Relaxed structures from a DFT study of the etch step (*C)3SiH + Cl(g) → (*C)3Si• + HCl(g) (Cl• taking H) on 4H-SiC(0001), with one H on each top Si atom

They can include metastable forms, forms that only their symmetry keeps from distorting, and reference structures, such as a clean host or a free molecule. Many lattices were held, and may come from another functional. Learned potentials proposed many of the starting structures, and made any amorphous part.

A slab (48 C, 1 Cl, 24 H and 48 Si atoms, net moment 1 μB), relaxed in r2SCAN+rVV10 with the first 36 atoms held:
121
Lattice="10.6518 0 0 -5.3259 9.2248 0 0 0 27.5" pbc="T T F"
H 0 0 6
H 5.326 0 6
H 2.663 1.537 6
H 7.989 1.537 6
H 0 3.075 6
H 5.326 3.075 6
H -2.663 4.612 6
H 2.663 4.612 6
H 0 6.15 6
H 5.326 6.15 6
H -2.663 7.687 6
H 2.663 7.687 6
C 0 0 7.098
C 5.326 0 7.098
C 2.663 1.537 7.098
C 7.989 1.537 7.098
C 0 3.075 7.098
C 5.326 3.075 7.098
C -2.663 4.612 7.098
C 2.663 4.612 7.098
C 0 6.15 7.098
C 5.326 6.15 7.098
C -2.663 7.687 7.098
C 2.663 7.687 7.098
Si 3.551 0 7.729
Si 8.877 0 7.729
Si 0.888 1.537 7.729
Si 6.214 1.537 7.729
Si -1.775 3.075 7.729
Si 3.551 3.075 7.729
Si 0.888 4.612 7.729
Si 6.213 4.612 7.729
Si -1.775 6.15 7.729
Si 3.551 6.15 7.729
Si -4.438 7.687 7.729
Si 0.888 7.687 7.729
C 3.551 -0.001 9.615
C 8.876 0.001 9.614
C 0.888 1.538 9.615
C 6.213 1.537 9.616
C -1.775 3.075 9.615
C 3.551 3.075 9.615
C 0.889 4.612 9.614
C 6.213 4.612 9.616
C -1.776 6.149 9.615
C 3.55 6.15 9.614
C -4.438 7.687 9.614
C 0.887 7.687 9.615
Si 0 0 10.243
Si 5.325 0 10.245
Si 2.664 1.537 10.244
Si 7.989 1.538 10.244
Si 0 3.076 10.242
Si 5.325 3.074 10.245
Si -2.663 4.612 10.245
Si 2.663 4.613 10.243
Si -0.001 6.149 10.242
Si 5.325 6.15 10.243
Si -2.663 7.686 10.243
Si 2.663 7.688 10.242
C 0 0.001 12.124
C 5.326 0 12.129
C 2.665 1.537 12.126
C 7.988 1.538 12.128
C 0.001 3.077 12.124
C 5.325 3.074 12.13
C 2.664 4.613 12.127
C 7.988 4.611 12.129
C -0.001 6.149 12.123
C 5.325 6.151 12.125
C -2.664 7.686 12.124
C 2.664 7.689 12.123
Si 7.101 0 12.763
Si -0.886 1.539 12.76
Si 4.437 1.536 12.764
Si 1.775 3.074 12.759
Si 7.102 3.075 12.765
Si -0.887 4.612 12.76
Si 4.439 4.615 12.759
Si 7.1 6.15 12.763
Si 1.774 6.152 12.756
Si -0.888 7.685 12.76
Si 4.438 7.689 12.759
Si -3.551 9.224 12.759
C -0.887 1.539 14.648
C -0.886 4.612 14.649
C 1.771 6.157 14.65
C -0.889 7.686 14.649
C 4.437 7.689 14.647
C -3.551 9.223 14.647
C 7.101 0.001 14.654
C 4.438 1.538 14.664
C 1.773 3.069 14.655
C 7.1 3.074 14.666
C 4.446 4.613 14.659
C -3.551 6.15 14.654
Si 5.325 3.075 15.249
Si 0 0 15.266
Si 2.656 1.531 15.28
Si 7.995 1.532 15.277
Si -0.003 3.075 15.274
Si -2.658 4.618 15.276
Si 2.659 4.615 15.259
Si -0.002 6.15 15.272
Si 5.328 6.16 15.278
Si -2.663 7.688 15.27
Si 2.665 7.689 15.274
Si 0.002 9.217 15.276
H 0.001 0 16.755
H 2.635 1.509 16.765
H 8.02 1.522 16.764
H -0.01 3.075 16.763
H -2.632 4.628 16.763
H -0.005 6.15 16.761
H 5.323 6.187 16.764
H -2.662 7.692 16.759
H 2.669 7.689 16.763
H -0.003 9.191 16.763
Cl 5.308 3.085 17.321
H 2.586 4.99 19.374
H 3.239 4.647 19.47
